r2SCAN+rVV10 gives BaCd4Al12Se9S12 in Cmm2 a formation energy from the elements of -1.11 eV per atom. HSE06+D3 gives Cd5Zn(OH)S5Cl in P21/m a formation energy from the elements of -0.88 eV per atom. HSE predicts that trigonal Sn2Rh2Mg in P-3m1 has a formation energy from the elements of -0.68 eV per atom. r2SCAN+rVV10 gives trigonal SnTi5Ag12S18 in P3 a formation energy from the elements of -0.70 eV per atom. r2SCAN+U predicts that rhombohedral MoCr3O6 in R3 has a formation energy from the elements of -2.25 eV per atom. r²SCAN gives rhombohedral Co17Eu2 in R-3m a formation energy from the elements of 0.02 eV per atom. r2SCANh gives tetragonal ZrGa6ZnCu16B8S32 in P-4 a formation energy from the elements of -0.64 eV per atom. Experimentally, IrO2 (P42/mnm) has a formation enthalpy of -0.83 eV/atom (298 K). r²SCAN predicts that cubic iridium oxide (IrO2) in Pa-3 has a formation energy from the elements of -0.87 eV per atom. Experiment gives RbBr (Fm-3m) a formation enthalpy of -93.5 kcal/mol (298 K). r2SCAN+rVV10 predicts that B2 rubidium bromide has a formation energy from the elements of -1.99 eV per atom. HSE06+D3 gives CrIn2SnAs4 in I-42m a formation energy from the elements of -0.17 eV per atom. r²SCAN predicts that tetragonal W2AcSi2C in P4/mmm has a formation energy from the elements of -0.34 eV per atom. r2SCAN+rVV10 gives orthorhombic WSb2O8 in Cmcm a formation energy from the elements of -1.68 eV per atom.